DFT results

Q: What does HSE06 give for the In-vacancy pair (In_Ga–V_Ga) in GaN (charge 0, spin 3/2, about Cs symmetry, nucleus: Ga with 4 N at 1.93 to 1.94 Å, 3.91 Å from the atom with the most spin, mean of 2 alike) (remark: the isotropic part lacks core polarization)?
A: The A_iso(⁶⁹Ga) is -31.7 MHz and the Ga-69 dipolar hyperfine constant A_dip (A∥ = A_iso + 2A_dip) is 1.27 MHz.

Q: What does HSE06 give for a Sn atom occupying an As lattice site in GaAs (charge 0, spin 1/2, about C1 symmetry, nucleus: Ga with 3 As at 2.43 to 2.45 Å and 1 Sn at 2.65 Å, 2.65 Å from the atom with the most spin) (remark: probably depends on the cell's size; sensitive to the k-mesh; the isotropic part lacks core polarization)?
A: The A_iso(⁶⁹Ga) is 57.0 MHz and the Ga-69 dipolar hyperfine constant A_dip (A∥ = A_iso + 2A_dip) is 45.7 MHz.

Task: estimate the DD-PBE0 on HSE06 geometries result for the Hf-vacancy pair (Hf_Ga–V_Ga) in beta-Ga2O3 in No. 12 (charge -1, spin 1/2, on the Ga site with 4 O at a mean 1.84 Å and the Ga site with 4 O at a mean 1.84 Å, about Cs symmetry, nucleus: Ga with 6 O at 1.93 to 2.11 Å, 1.99 Å from the atom with the most spin, mean of 2 alike) (remark: this charge is never the stable one; the isotropic part lacks core polarization).
Answer: A_iso(⁶⁹Ga) -83.1 MHz and Ga-69 dipolar hyperfine constant A_dip (A∥ = A_iso + 2A_dip) -0.78 MHz

Task: estimate the r2SCAN on HSE06 geometries result for the Ga-vacancy pair (Ga_Al–V_O) in corundum (Al2O3) (charge +1, spin 1/2, about C1 symmetry, nucleus: Ga with 5 O at 1.90 to 2.06 Å, part of the defect and with the most spin) (remark: this charge is never the stable one; the isotropic part lacks core polarization; in a test radical the isotropic part was over 25% off the all-electron value).
Answer: A_iso(⁶⁹Ga) 1298 MHz and Ga-69 dipolar hyperfine constant A_dip (A∥ = A_iso + 2A_dip) 56.8 MHz